Calculated properties

A C atom (in C2H6Al; bonded to 3 H and Al; one of 2 alike) of the adsorbed product of the step O-SiMe3* + Al2Me6 → O-Al2Me5* + SiMe4 (earlier: SiMe3(NMe2) binds at O-H and loses NMe2 as HNMe2) on SiO₂(101) (α-cristobalite, single SiOH: 4.9 nm⁻²) (surface coverage 0.61 nm⁻²) was studied in r²SCAN ΔSCF on r²SCAN+rVV10 geometries (remark: not checked against measurements; the product may have lower forms), where its core-level C 1s binding-energy shift (relative to C bonded to 3 H and Al in gaseous Al2Me6) equals -0.31 eV, its initial-state part of the C 1s shift (relative to C bonded to 3 H and Al in gaseous Al2Me6) equals 0.21 eV and its final-state (screening) part of the C 1s shift (relative to C bonded to 3 H and Al in gaseous Al2Me6) equals -0.52 eV. A C atom (bonded to H, 2 C and Co, and to Ru of the surface) of intact adsorbed CoCp2 on Ru(0001), with a quarter layer of O in hcp hollows (2×2) (coverage 0.99 per nm²) was studied in r²SCAN ΔSCF on r²SCAN+rVV10 geometries (remark: not checked against measurements), where its work-function-corrected C 1s binding energy shift vs. C with 4 bonded H neighbours in CH₄ vapour (Φ of the adsorbate-free surface added) equals -0.69 eV, its C 1s BE shift due to initial-state effects, relative to C with bonds to 4 H in CH₄ vapor, with the adsorbate-free surface's WF added equals 3.79 eV and its screening contribution ΔE_scr to the C 1s XPS shift from C with 4 H nearest neighbours in CH₄ vapour, after adding the surface's pre-adsorption work function equals -4.48 eV. A C atom (bonded to 3 H and C) of intact adsorbed EtOH on amorphous HfO2 with 6.7 OH per nm² (coverage 0.84 per nm²) was studied in r²SCAN ΔSCF on r²SCAN+rVV10 geometries (remark: not checked against measurements; one small patch, and a learned potential made the glass), where its core-level C 1s binding-energy shift (relative to C bonded to 3 H and C in gaseous EtOH) equals -1.03 eV, its initial-state part of the C 1s shift (relative to C bonded to 3 H and C in gaseous EtOH) equals 0.21 eV and its final-state (screening) part of the C 1s shift (relative to C bonded to 3 H and C in gaseous EtOH) equals -1.24 eV. The (C_Al–C_O) defect complex in α-Al₂O₃ [R3̄c, rhombohedral] (charge -1, atom: C with 1 C at 1.32 Å and 3 Al at 1.94 to 2.08 Å, part of the defect) was studied in HSE06 ΔSCF on r²SCAN geometries (remark: such values missed their lab check), where its C 1s core-level binding energy shift relative to substitutional C on the Al site in charge state +1 equals -11.00 eV.